DFT results

rev-vdW-DF2//r2SCAN+rVV10 predicts that the reaction Hf(OtBu)4 → C16H35HfO4* + H* (by C-H scission; Hf(OtBu)4 = tetrakis(tert-butoxo)hafnium) at a full inhibitor layer of ethanol (bound by EtOH → C2H5O* + ½ H2; 4.7 per nm²) on bare (111) face of copper (simulation cell cross-section 1.48 nm²) (remark: not checked against measurements; an unconfirmed saddle; the inhibitors move aside, over an unknown barrier) has a transition-state level, with the zero of energy at the separated reactants of 1.17 eV, a surface reaction barrier starting from the adsorbed state of 1.90 eV and a ΔETS, inhibited minus uninhibited surface, each at its best site of 0.70 eV. r2SCAN+rVV10 predicts that Pb adatom on a free-standing 1H-MoSe₂ monolayer containing a single top-layer Se vacancy (remark: this method missed its lab check) has a −ΔE_ads at the most stable site, relative to the free atom of 3.43 eV, an ETS (through-sheet penetration, free atom = 0) of 3.12 eV, an energy of the Pb atom at its global minimum site, bulk Pb as reference of -0.33 eV and a transition-state energy for passing through the sheet, relative to bulk Pb of 6.22 eV. DFT-r2SCAN predicts that calcium- and titanium-codoped wurtzite AlN, with 16.7% and 16.7% of cation sites occupied, respectively ((0001) film, +2% biaxial strain, one Al₃₂Ca₈Ti₈N₄₈ SQS, single-domain) (remark: not checked against measurements) has a piezoelectric constant e33 of 1.83 C/m2, a piezoelectric constant e31 of -0.40 C/m2, a piezoelectric constant e15 of -0.14 C/m2 and an e31,f piezoelectric coefficient of a substrate-clamped film of -1.35 C/m2. DFT-r2SCAN predicts that an O vacancy (charge +1; the missing O was bonded to 3 Ga; nearest metals Ga at 1.7 Å, Ga at 1.9 Å, Ga at 2.6 Å, Zn at 3.4 Å and Ga at 3.4 Å) in amorphous oxide with a metal composition of In:Ga:Zn = 1:4:1 (remark: not checked against measurements; a learned potential made the glass; this form is never the stable one in HSE06) has an rms width of the whole ESR spectrum from In, Ga and H hyperfine coupling of 59.4 mT, a standard deviation of the full EPR spectrum due to In, Ga and H hyperfine splittings excluding the largest-contributing nucleus of 23.2 mT and a spin-density participation ratio normalised to a cell of about 170 atoms of 0.041.